Computed values

- monoclinic Ga1 In1 O4 Zn1 (space group P2/m), Si$_\text{Ga}$-Zn$_\text{Ga}$ complex, S = 1/2 center in charge state +1, symmetry close to C1, host with ordered rows of Ga and Zn: DD-PBE0 on HSE06 geometries total net spin on gallium atoms -0.01 electrons, total net spin on indium atoms 0.00 electrons, total net spin on oxygen atoms 1.00 electrons, total net spin on silicon atoms 0.00 electrons, total net spin on zinc atoms 0.01 electrons
- amorphous In-Zn oxide (In:Zn = 5:1), O atom (neighbours Zn at 2.01 Å (which has 5 O), In at 2.17 Å (5 O), In at 2.23 Å (6 O), In at 2.31 Å (6 O); 3.99 Å from the defect) at interstitial H (charge -1; as H on metal; nearest metals In at 2.0 Å, In at 2.0 Å, In at 2.7 Å, In at 3.1 Å and In at 3.2 Å): HSE06 on r²SCAN geometries (remark: such values missed their lab check; a learned potential made the glass; usually not the lowest form at this charge; includes a lasting rearrangement of the glass) ¹⁷O quadrupolar coupling constant C_Q -2.79 MHz, quadrupole asymmetry parameter η 0.82
- rutile GeO2 (space group P42/mnm), vacancy of Ge, charge -3, spin 1/2, about C1 symmetry, nucleus: O with 2 Ge at 1.77 to 1.78 Å, 2.79 Å from the atom with the most spin: r²SCAN on HSE06 geometries atomic spin population (Voronoi partitioning) 0.040 electrons
- NiSi (space group Pnma), In on Ni's site, rich limits set by the pure elements or spontaneous vacancies, ignoring other compounds: optB86b-vdW on r²SCAN geometries (remark: not checked against measurements) In impurity formation energy in the Ni-rich limit, referenced to bulk In 3.93 eV, In impurity formation energy in the Si-rich limit, referenced to bulk In 2.95 eV
- Si(111):H (1 H per top Si), etch step (*Si)SiH2(OH) + HCl(g) → *SiH + SiH2Cl(OH)(g) (HCl breaking the last Si-Si back bond), cell area 1.15 nm²: rev-vdW-DF2//r²SCAN+rVV10 (remark: not checked against measurements) adsorption energy ΔE$_{ads}$ of the unreacted species (more negative = more strongly bound) -0.32 eV, energy of the separated products relative to the separated reactants -0.69 eV, adsorbed product complex energy with respect to the isolated reactants -0.94 eV, desorption energy of the gas-phase product 0.25 eV
- pseudomorphic Ag on Zn(0001): RPBE (remark: the same calculation in r2SCAN+rVV10 missed its lab check on wetting) formation energy per atom of monolayer 1 relative to the unstrained bulk metal (negative = wetting) 0.33 eV, energy change per atom on transferring metal from its unstrained bulk to monolayer 2 0.33 eV, energy change per atom on transferring metal from its unstrained bulk to monolayer 3 0.27 eV, areal energy cost of depositing the first monolayer from the bulk metal (negative if favorable) 0.85 J/m2, monolayer binding energy per adatom, relative to atoms in vacuum, for the first ML (> 0 if bound) 1.69 eV, E$_{buried}$ − E$_{overlayer}$ per film atom, for the first monolayer under the top substrate layer -0.08 eV
- aqueous Si(CH$_{3}$)(NH$_{2}$)$_{2}$-NHSiH$_{3}$ + HF + H$_{3}$O⁺ reaction (Si–N cleavage, SiCN cluster model), 3 additional explicit water molecules, 1 M preassociated etchant, alternative associative pathway, not the lowest path found: r²SCAN-D4/SMD//B3LYP-D4 (remark: this method missed its lab check; ωB97M-V's Si-N barriers are far below those from measured etch rates) largest free energy barrier at 25 °C measured from the reactants or any preceding minimum 39.6 kJ/mol
- monoclinic Al7 N8 Sc1 (space group Cm), Si$_\text{Al}$ defect, alloy with ordered site occupancy, 4b crystallographic site with 4 adjacent nitrogen atoms, 1.89 Å away on average: DD-RSH-CAM (remark: a lower state may be missing; a charge may not be stable; this method missed its lab check) (0/+1) charge transition level above the VBM 5.75 eV, (0/+1) charge transition level below the CBM 0.27 eV, (-1/0) charge transition level above the VBM 5.84 eV, (-1/0) charge transition level below the CBM 0.18 eV
- dissociative ionization of gaseous AlH(NH$_{2}$)$_{2}$ by electron impact to give AlH(NH$_{2}$) + NH$_{2}$⁺ + 2 e⁻: ωB97M-V//ωB97X-D3(BJ) (remark: not checked against measurements) thermodynamic threshold (T = 0 K) 15.79 eV
- nitrogen substituting for oxygen in amorphous In$_{2}$O$_{3}$, on a threefold-coordinated O site with In neighbors at 2.04, 2.05 and 2.10 Å in the pristine host: HSE06 (relaxed in HSE06) (remark: a learned potential made the glass; not checked against measurements, and a related check on crystals missed; one site in one model; may include the glass's own relaxation) effective U of the defect -0.58 eV
- CHOH* decomposition to CH* + OH* on an Si-terminated IrSi(011) slab with axes labelled so that b < a < c: r²SCAN+rVV10//rev-vdW-DF2 (remark: not checked against measurements) reaction energy relative to isolated adsorbed species, without coadsorbate interactions -0.92 eV
- H_i point defect near the interface of a-Al$_{2}$O$_{3}$ on a-InGaZnO$_{4}$, 0.5 Å from interface 1 in a-InGaZnO$_{4}$, bonded to 1 O for q = +1 and to 1 Ga + 1 Zn for q = -1: HSE06 (remark: one site in one model) M$_{tot}$ (spin) for charge state 0 1 μ_B, intrinsic atomic orbital (IAO) partial charge of H in charge state 0 0.07 e, Hirshfeld spin moment of the H atom carrying the most spin, charge state 0 0.62 μ_B
- two-atom system of uncharged Ne and Zn in free space, lowest-energy electronic solution found, vs. two non-interacting atoms: scalar-relativistic PBE0 (remark: not checked against measurements) interaction potential at an internuclear distance of 2.8 Å 0.084 eV, interaction potential at an internuclear distance of 3 Å 0.040 eV
- SiBr$_{3}$(ads) → SiBr$_{2}$(ads) + Br(ads) on Si-terminated tetragonal MoSi$_{2}$(112): rev-vdW-DF2 (remark: the saddle has no imaginary mode on a rigid slab; the saddle is mainly another motion than the bond's breaking) Br-Si bond length in the transition state (breaking bond) 2.42 Å, net Bader charge on the adsorbate in the activated complex -0.42 e, ZPE difference between transition state and initial state -0.02 eV
- Ru (space group P63/mmc), Os on Ru's site at the top of the slip by 1/3[-12-10] on (10-10): RPBE on r²SCAN geometries (remark: not checked against measurements) segregation energy at the site closest to the fault plane (negative = bound) 0.076 eV, E$_{seg}$ at the most stable site near the fault, negative for binding -0.008 eV
- gas-phase ion-pair formation e⁻ + tBu → Me2C=CH2⁺ + H⁻ + e⁻, parent molecule: tert-butyl radical: r²SCAN-D4//ωB97X-D3(BJ) (remark: not checked against measurements) thermodynamic threshold (T = 0 K) 9.80 eV
- O_Se point defect in suspended monolayer GaSe: dielectric-dependent range-separated hybrid r²SCAN (remark: depends on the cell's size; the defect holds the carrier little better than the perfect sheet does; such values missed their lab check) (-2/-1) charge transition level above the VBM 3.89 eV, (-2/-1) charge transition level below the CBM -0.15 eV, (-1/-2) transition level referenced to vacuum -2.90 eV
- a-In–Ga–Zn–O with cation ratio In:Ga:Zn = 5:1:6, O atom (bonded to 1 In and 3 Zn; 3.36 Å from the defect) at an O vacancy (charge 0; the missing O was bonded to 2 In, 1 Ga and 1 Zn; nearest metals Ga at 1.6 Å, In at 1.8 Å, Zn at 2.3 Å, In at 2.7 Å and In at 3.5 Å): r2SCAN (remark: not checked against measurements; a learned potential made the glass; with the core hole its sign may differ) O 1s binding energy shift in the initial-state approximation, relative to the O mean in the pristine film -0.44 eV, initial-state ΔBE(O 1s) vs. the same atom without the defect 0.19 eV
- a-SiO$_{2}$ (4.1 Si-CH$_{3}$/nm²), etch step (*O)2Si(CH3)2 + HF(g) + H2O(g) → (*O)SiF(CH3)2 + *OH + H2O(g) (HF breaking the Si-O back bond, with H2O as the proton's relay), at the Si atom initially bonded to two O (1.64, 1.65 Å) and two C (1.84, 1.85 Å), 1.65 Å bond cleaved, 1.45 nm² surface cell: r²SCAN+rVV10 (remark: one patch of a glass that a learned potential made; one site of one small amorphous model) highest occupied level of the slab relative to the vacuum level before reaction -7.25 eV, E$_{LUMO}$ − E$_{vac}$ of the slab before reaction -1.11 eV, out-of-plane dipole change per cell at the transition state (relative to the surface before reaction, positive outwards) 0.01 e Å
- cubic C1 Ta1 (space group Fm$\bar{3}$m), Cu$_\text{i}$ diffusion: PBEsol on r²SCAN geometries (remark: not checked against measurements) migration energy for three-dimensional diffusion 2.49 eV, solution energy at the highest saddle point, relative to bulk Cu 8.87 eV
- gaseous SiH3(NHtBu): PBE0-D3(BJ) magnitude of the dipole moment 1.35 D, highest occupied molecular orbital eigenvalue, ε$_{HOMO}$ -6.73 eV, calculated HOMO-LUMO energy gap 6.46 eV, zero-point correction 428.8 kJ/mol, S⦵(298 K) 378 J/(mol K), harmonic wavenumber of the strongest infrared band 952 cm^-1
- an O vacancy holding two H in amorphous Ga-Zn oxide (Ga:Zn = 1:1), mean over sites, Fermi level at the conduction band minimum, against ½O2 and ½H2: HISS (remark: a learned potential made the glass; not checked against measurements) energy required to form the defect in charge state +2 5.07 eV, energy required to form the defect in charge state 0 4.27 eV
- a (110) superlattice of rutile TiO2 and SiO2, 2 and 2 cation planes in turn, stress-free, space group Pma2, the ideal rutile cell's axes a ≤ b, single domain at 0 K and fixed strain: PBEsol (remark: the same calculation in r2SCAN+rVV10 missed its lab check; functionals disagree on whether it's polar; the cell is polar, so this may be a frozen ferroelectric's response; undoped rutile TiO2 comes out much too soft) finite-field dielectric constant along the stacking direction between ±1 MV/cm 24.3, induced polarization perpendicular to the layers at E = 1 MV/cm 2.06 μC/cm2, capacitive energy density with an electric field of 1 MV/cm across the layers 1.03 J/cm³
- two-atom system of uncharged Mg and Cl in free space, putative electronic ground state: scalar-relativistic r²SCAN E(HOMO) at a distance of 0.4 Å -6.22 eV, E(HOMO) at a distance of 0.45 Å -4.41 eV, E(HOMO) at a distance of 0.5 Å -4.36 eV, E(HOMO) at a distance of 0.6 Å -4.22 eV, E(HOMO) at a distance of 0.7 Å -3.77 eV, E(HOMO) at a distance of 0.8 Å -3.39 eV